{"compound": "Sc2V3Sn", "space_group": "P6_3/mmc", "method": "PBE", "lattice parameter a [angstrom]": 5.237, "cell length c [angstrom]": 9.159}
{"compound": "Bi2FeAlO6", "space_group": "R3", "system": "+2% (0001) biaxial strain", "method": "PBEsol", "remark": "not the ground state; doubtful: two programs disagree under PBEsol", "electron band mass [m0]": 4.66}
{"compound": "beta-LiAl", "space_group": "Fd-3m", "method": "PBE", "theoretical density [g/cm^3]": 1.758, "average nearest-neighbor distance [angstrom]": 2.750, "lattice parameter a [angstrom]": 6.352, "average distance from the Al site to its 8 nearest neighbors [angstrom]": 2.750, "experimental value": "density 1.725 g/cm³ (δ, cubic), a = 6.33 Å (NaTl type, measured at 300 K, corrected to 10 K for thermal expansion)"}
{"compound": "Na3MnO3", "space_group": "P2_1/c", "method": "r2SCAN", "magnetic moment [μB/atom]": 0.00}
{"compound": "zinc blende barium monosulfide", "method": "PBE", "energy relative to the rock-salt phase [meV/atom]": 229.2}
{"compound": "TiPS3", "space_group": "C2/m", "method": "rev-vdW-DF2", "average distance from the Ti site to its 6 nearest neighbors [angstrom]": 2.498}
{"compound": "ZrPtPd2Si4", "space_group": "Pm", "system": "P = 8 GPa", "method": "PBE", "D(E) averaged from about 0.2 eV below to about 0.2 eV above E_F [states/eV per atom]": 0.298}
{"compound": "Mo2S3Se", "system": "2D sheet, biaxial in-plane strain ε = +1%", "method": "GFN1-xTB (tight binding)", "energy difference ΔE with respect to the unstrained lattice [meV/atom]": 2.030, "average in-plane stress (tensile positive) [N/m]": 1.018}
{"compound": "Ga3Nb3N8", "space_group": "Pm", "system": "-1% (100) biaxial strain", "method": "PET-MAD-S 1.6 (machine-learned potential)", "cell volume per atom [Å^3/atom]": 13.8}
{"compound": "β-GaAlO3", "method": "r2SCAN", "remark": "doubtful: it includes the strain energy of another functional's geometry", "formation energy per atom [eV/atom]": -2.73}
{"compound": "SnSi4", "space_group": "R-3m", "system": "constrained to the GeSi4 lattice", "method": "PBE", "average nearest-neighbor distance [angstrom]": 2.349, "average distance from the Sn site to its 4 nearest neighbors [angstrom]": 2.638}
{"compound": "Na2TaNbO6", "space_group": "Fm-3m", "method": "SevenNet-l3i5 (machine-learned potential)", "bulk modulus [GPa]": 186}